crystal & space group & method & compression modulus [GPa] \\
\hline
Pt6InSi & P4/mmm & PBEsol & 244 \\
Cd2Zn3S3Te2 & Cm & Stillinger-Weber (force field) & 76 \\
Cs2NaIrCl6 & P-3m1 & PBEsol & 9 \\
La4Au3Li & P4/mmm & PET-OMat-S (machine-learned potential) & 44 \\